Task: estimate the r²SCAN+D3(BJ) result for ZrSeTe [C2/m] (+1.6% uniaxial strain along [010]).
Answer: energy difference ΔE with respect to the unstrained lattice 1.792 meV atom⁻¹ and uniaxial tensile stress (negative in compression) 1.322 GPa

Task: estimate the rev-vdW-DF2 result for AsCl3 [R-3] (at 2 GPa).
Answer: volume 24 Å³/atom

Q: What does LDA give for Ni3Ag2In [C2] (at 20 GPa)?
A: The density of states N(E) averaged over approximately E$_F$ ± 0.2 eV is 0.661 states/eV per atom.

Q: What does r²SCAN give for Ni$_2$La$_3$N$_3$P$_2$ [I4/mmm]?
A: The density of states N(E) averaged over approximately E$_F$ ± 0.2 eV is 0.303 states/eV per atom.